Calculated properties

r²SCAN run on Be4SiAs (Cmmm) finished: ΔH_f = 0.52 eV per atom
r²SCAN run on rocksalt barium sulphide finished: ΔH_f = -2.43 eV per atom; vs measured: formation enthalpy -110 kcal/mol (298 K)
r2SCAN, harmonic run on Li4Au2InSn (P-4m2) finished: lowest zone-center optical phonon frequency from r2SCAN (imaginary modes shown as negative) = 33 1/cm, frequency of the top phonon branch at Γ at the r2SCAN level, ignoring LO-TO splitting = 362 1/cm, ω_min at cell-doubling q-points (r2SCAN, negative if imaginary) = 30 1/cm, r2SCAN most negative phonon frequency (0 if no imaginary modes) = 0 1/cm, maximum phonon energy ħω_max (r²SCAN) = 363 1/cm, r2SCAN phonon frequency averaged over all modes = 190 1/cm
r²SCAN run on Cd2GaF7 (P2_1/c) finished: ion-clamped dielectric constant (r²SCAN) = 2.60
r2SCAN+rVV10 run on LiY3MgAs4 (P2/m) finished: calculated band-gap energy = 0.00 eV
r2SCAN+rVV10 run on LiMg11HgAu5Al6O24 (P2/m) finished: total magnetic moment per atom = 0.00 Bohr magnetons per atom
r²SCAN run on LiZr3N4 (Pm-3m) finished: calculated band-gap energy = 0.00 eV
r2SCAN+rVV10 run on Hf3O2S4 (Pnnm) finished: V/N = 17.7 Å³/atom
r²SCAN run on ordered Ga0.5Al1.5O3 (R3), temperature: 300, grain: 20 finished: maximum directional lattice thermal conductivity at 300 K from the Boltzmann transport equation with r2SCAN = 19.60 W m-1 K-1, mean κ_lat at 300 K with no phonon–isotope scattering (r2SCAN phonon BTE) = 18.73 W m-1 K-1, four-phonon contribution to the total scattering rate of heat-carrying phonons at 300 K (BTE, r2SCAN) = 2.7 %, phonon mean free path at 50% cumulative lattice thermal conductivity at 300 K (BTE, r2SCAN) = 80.1 nm, aa component of the lattice thermal conductivity tensor at 300 K (BTE with r2SCAN force constants) = 18.11 W m-1 K-1, κ_lat,b (300 K, BTE, r2SCAN) = 18.11 W m-1 K-1
r²SCAN run on NaTiWCo2As3 (P3m1), temperature: 300 finished: c-axis κ_lat at 300 K from first-principles Boltzmann transport (r²SCAN) = 1.26 W m-1 K-1
r2SCAN+rVV10 run on RbNbS2 (P-6m2) finished: ρ_calc = 4.83 g/cm³, formation energy with respect to competing phases = 25 meV/atom, atomization energy per atom = 4.82 eV per atom
r2SCAN, from the Fermi surface run on half-Heusler NbCoSb finished: mean intraband plasma frequency = 3.02 eV